Sn3ZnO4 (space group Pmm2)
functional: HSEsol
theoretical lowest direct bandgap: 2.363 eV

CoPd2Ni (space group Cmmm)
functional: EAM (force field)
Hill-averaged shear modulus GH: 56.32 GPa
aggregate Young's modulus Y (VRH): 152.5 GPa
max. Γ phonon freq. (computed cell): 256.8 cm^-1
νH: 0.354
polycrystalline longitudinal elastic wave velocity vl: 4.884 km/s
S-wave velocity of the polycrystalline material: 2.324 km/s

InAlPSb (space group P3m1)
functional: PBE
DOS within ~0.4 eV of EF: 0.118 states/eV per atom

AlGaN2 (space group Cm)
functional: PBEsol
volume per atom: 10.9 Å3/atom

CaAl2Si2, (11-20) film, about 8 Å thick, with Y for the outermost Ca
functional: PBE
workfunction: 3.91 eV

ordered AlTe0.5Se0.5 (space group R3m), 2D form, 2L
functional: PBE+D3(BJ)
average distance from each atom to its closest neighbor: 2.550 Å
z_max − z_min of the atomic positions: 13.32 Å
avg. interlayer spacing: 8.309 Å

wurtzite MgS (space group P6_3mc)
functional: PET-MAD-S 1.6 (machine-learned potential)
elastic stiffness constant C44: 18.00 GPa
νH: 0.347
polycrystalline longitudinal elastic wave velocity vl: 6.386 km/s
S-wave velocity of the polycrystalline material: 3.093 km/s
ΘD (elastic): 365.4 K

ordered Ge0.125Si0.875 (space group R3)
functional: r²SCAN
DOS within ~0.4 eV of EF: 0.092 states/eV per atom

hexagonal LiIO3, N substituting for O (N_O), with 5.56% nitrogen
functional: PBEsol
net spin magnetization integrated over the cell: 0.998 Bohr magnetons
maximum site-projected spin moment: 0.534 Bohr magnetons

CoPdGe2 (space group Pmn2_1)
functional: PET-OMat-S (machine-learned potential)
formation energy per atom: -0.28 eV atom⁻¹

Cu (space group Fm-3m), (110) facet, 3.8 Å thick film
functional: PBEsol
average distance from each atom to its closest neighbor: 2.435 Å
vertical distance between the film's topmost and bottommost nuclei: 2.403 Å
minimum distance between any two atoms: 2.403 Å

ordered Ga0.5In0.5Sb (space group P3m1), neutral antisite Sb on the In sublattice (Sb_In), pure-element reservoirs, 36-atom supercell
functional: PBE
remark: doubtful
ΔEf: 1.14 eV

Ni2Pt2GeSi3 (space group Pm)
functional: RPBE
DOS within ~0.4 eV of EF: 0.308 states/eV per atom

Co2NiSi6 (space group I4/mmm), (100) surface, 7.5 Å film
functional: PW91
theoretical electronic band gap: 0.00 eV

Na12O4BrClI2 (space group I4/mmm)
functional: PBE
me*: 0.30 m0

GaAl3PSb2As (space group Pm)
functional: PBEsol
volume per atom: 25.1 Å3/atom